DFT results

At the PBEsol level, the (11-20) surface plane of CuAuBa2 (R3m, No. 160) (t_film = 4.5 Å) shows a density of states within about 0.2 eV of the Fermi level of 0.518 states/eV per atom. At the PET-OMat-S (machine-learned potential) level, Mn3MoTi2 (P4/mmm, No. 123) shows a shear modulus (Hill average) of 85.28 GPa, a Young's modulus (Hill average) of 222.9 GPa, an elastic constant C11 of 369.8 GPa, an elastic constant C12 of 111.6 GPa, an elastic constant C13 of 103.4 GPa and an elastic constant C33 of 354.5 GPa.